First-principles data

compound; symmetry; functional; result
BaSiO3; R-3m; PBEsol+D3; hole mass (harmonic mean over directions) 1.732 m_e
monoclinic Ag2PtBa4; No. 12; HSE12s; density of states within about 0.2 eV of the Fermi level 0.525 states/eV per atom